hybrid DFT (HSE06) predicts that an Y<sub>Hf</sub>-C<sub>O</sub> pair in baddeleyite-type HfO<sub>2</sub> (charge 0, spin 1/2, on the O site with 3 Hf at a mean 2.08 Å, about C1 symmetry, nucleus: Hf with 6 O at 2.07 to 2.27 Å and 1 C at 2.23 Å, 2.23 Å from the atom with the most spin) has a net unpaired spin inside the atomic Voronoi polyhedron of 0.012 electrons and an integrated d spin density inside the atomic PAW sphere of 0.007 electrons.
PBEsol on HSE06 geometries predicts that an Al<sub>Si</sub>-Al<sub>Si</sub> pair in beta-SiC (3C polytype, charge -1, spin 1/2, about C2v symmetry, nucleus: Si with 4 C at 1.87 to 1.90 Å, 4.78 Å from the atom with the most spin, mean of 2 alike) has a net unpaired spin inside the atomic Voronoi polyhedron of 0.009 electrons.